Simulation summary

WC gives orthorhombic TiNi2 (space group No. 63) (+1% uniaxial strain parallel to [010]) a computed bandgap energy of 0.00 eV.